With HSE, we obtain for Al3GaSe6 [Cm] an energy of mixing from Ga2Se3 and Al2Se3 in the I41md structure of 1.062 meV/atom.